Computed values

$\mathrm{S_{i}}$ in tantalum mononitride in P$\bar{6}$2m (S takes a site of N and pushes that atom out, under 1 bar of S2, if no compound forms) was studied in PBEsol on rescaled r²SCAN geometries (remark: not checked against measurements; the small cell strains the interstitial, raising its energy), where its log10 of the solubility in S atoms per host atom (100 °C) equals -53.2, its log10 of the solubility in S atoms per host atom (400 °C) equals -31.7 and its log10 of the solubility in S atoms per host atom (800 °C) equals -21.7.